{"formula": "β-Si₃N₄(0001) functionalized with NH₂ at 6.0/nm² and NH at 6.0/nm²", "case": "band of the antisymmetric Si-C stretch of CH3 bonded to Si (mixed with the rock of CH3 bonded to Si; the lower in wavenumber of 2 such; one mode per cell) at the reacting site after the step N-H* + SiMe2(NMe2)2 → N-SiMe2(NMe2)* + HNMe2, simulation cell of 1.5 nm²", "xc": "r²SCAN+rVV10", "remark": "the product may have lower forms", "average length of the stretching bonds [angstrom]": 1.872, "Cartesian harmonic force constant k coupling the two atoms along their bond [eV/Å²]": 14.3, "fraction of the band's vibrational character from the assigned motion [%]": 48}
{"formula": "a-In–Ga–Zn–O with cation ratio In:Ga:Zn = 1:3:6", "case": "nearest metal to an H on metal at an O vacancy holding one H (charge +1)", "xc": "HSE06 ΔSCF on r²SCAN geometries", "remark": "not checked against measurements; a learned potential made the glass; without the cell's charged background, about 0.2 eV higher per unit of positive charge; some sites include a lasting rearrangement of the glass", "mean shift in Ga 2p core-electron binding energy (ΔCEBE) across 13 sites where the atom is gallium, measured from that element's average in the defect-free film [eV]": 0.19, "lowest Ga 2p chemical shift from the mean gallium binding energy in the defect-free film (13 sites where the atom is gallium) [eV]": -0.20, "E_b(Ga 2p, highest of 13 Ga sites) − E_b(Ga 2p, defect-free film mean) [eV]": 0.58, "mean shift in Zn 2p core-electron binding energy (ΔCEBE) across 9 sites where the atom is zinc, measured from that element's average in the defect-free film [eV]": 0.45, "lowest Zn 2p chemical shift from the mean zinc binding energy in the defect-free film (9 sites where the atom is zinc) [eV]": 0.14, "E_b(Zn 2p, highest of 9 Zn sites) − E_b(Zn 2p, defect-free film mean) [eV]": 0.69}
{"formula": "bare GaSb(110)", "case": "etch step *GaBr + HBr(g) → *GaBr-Br + H (on 1 Sb), where Br is shared with Ga (HBr splitting its H-Br bond; once the site has reacted with 1 HBr), 1.58 nm² cell", "xc": "transition-state theory on RPBE//r²SCAN+rVV10", "remark": "not checked against measurements; a barrierless path may exist; a higher saddle may lie on the way; the molecule first splits at other atoms; the saddle covers only a later part of the step", "log10 of the forward rate per vacant site (s⁻¹) from the gas at a reactant partial pressure of 1 Torr and 250 °C": 0.9, "log10 of the forward rate per vacant site (s⁻¹) from the gas at a reactant partial pressure of 1 Torr and 600 °C": 1.7, "log (base 10) of the forward rate constant in 1/s at 25 °C, with the barrier measured from the start of the path": 0.9, "log (base 10) of the forward rate constant in 1/s at 250 °C, with the barrier measured from the start of the path": 6.0, "log (base 10) of the forward rate constant in 1/s at 600 °C, with the barrier measured from the start of the path": 8.6}
{"formula": "diamond cubic Si", "sg": "Fd3̄m", "case": "Crᵢ–Zn_{Si} complex, lowest-energy configuration for each charge state", "xc": "HSE06", "relaxation volume for q = -1, E_F at the VBM [Å³]": 9.8, "relaxation volume for q = -1, E_F at the CBM [Å³]": 12.6, "formation energy shift per percent of tensile biaxial (001) strain, q = -1, at E_F = E_V [meV/%]": -75, "strain derivative of the defect formation energy for uniaxial stress along [110] (tensile strain positive), charge state -1, E_F at the VBM, minimum over defect orientations [meV/%]": -41, "max ∂E_form/∂ε for [110] uniaxial stress, tension positive, maximum taken over orientations, charge state q = -1, ε_F = VBM [meV/%]": -29}
{"formula": "amorphous In-Ga-Zn oxide (In:Ga:Zn = 2:1:3)", "case": "hydroxyl's O at interstitial H (charge +1)", "xc": "LAK ΔSCF on r²SCAN geometries", "remark": "a learned potential made the glass; without the cell's charged background, about 0.2 eV higher per unit of positive charge; some sites include a lasting rearrangement of the glass", "O 1s core-level shift (CLS) from the mean O 1s binding energy of the defect-free film, averaged over the 5 sites with 1 In and 2 Zn nearest neighbours [eV]": 1.39, "site-averaged O 1s CLS in 3-fold zinc coordination (5 sites, site BE minus mean O BE in the defect-free film) [eV]": 1.73}
{"formula": "wurtzite BeO with 4.17% Zn on the cation sublattice", "case": "stress-free, single Be₄₆Zn₂O₄₈ special quasirandom structure, lowest-barrier path found without constraints for polarization reversal in 48 formula units", "xc": "r²SCAN+rVV10", "average volume per cation in the transition-state structure [Å³]": 14.27, "(c/a)_TS": 1.645, "computed VBM–CBM gap (at the transition state) [eV]": 7.1}
{"formula": "substitutional F at the O site in amorphous InGaZnO₄", "xc": "HSE06 (relaxed in HSE06)", "remark": "a learned potential made the glass; not checked against measurements; a lower hop is often missed; one hop doesn't show how mobile it is; the sites that gave a value needn't be typical", "σ over sites of the minimum single-hop migration barrier, F at q = +1 [eV]": 0.50}
{"formula": "non-crystalline In-Zn oxide of metal composition In:Zn = 1:5", "case": "O atom (bonded to 4 Zn; 2.82 Å from the defect) at interstitial H (charge -1; as H on metal; nearest metals Zn at 1.7 Å, Zn at 1.7 Å, Zn at 2.6 Å, In at 2.6 Å and In at 3.3 Å)", "xc": "HSE06 on r²SCAN geometries", "remark": "such values missed their lab check; a learned potential made the glass; usually not the lowest form at this charge", "¹⁷O QCC (C_Q) [MHz]": -1.71}